| crystal | symmetry | functional | result |
|---|---|---|---|
| EuRh3B2 | P6/mmm | r²SCAN | mean Bader effective charge Q_B of Eu 1.28 e; mean Bader effective charge Q_B of Rh -0.38 e; mean Bader effective charge Q_B of B -0.07 e |
| Sr2ScGaTe5 | Cmc21, orthorhombic | r2SCAN+rVV10 | mean Bader effective charge Q_B of Sr 1.49 e; mean Bader effective charge Q_B of Sc 1.71 e; mean Bader effective charge Q_B of Ga 0.67 e; mean Bader effective charge Q_B of Te -1.07 e |
| Zr2Co5ZnB2 | P4/mbm, tetragonal | r²SCAN | mean Bader effective charge Q_B of Zr 1.62 e; mean Bader effective charge Q_B of Co -0.39 e; mean Bader effective charge Q_B of Zn 0.01 e; mean Bader effective charge Q_B of B -0.64 e |
| Sc4Zn | I4/mmm | r²SCAN | mean Bader effective charge Q_B of Zn -1.71 e |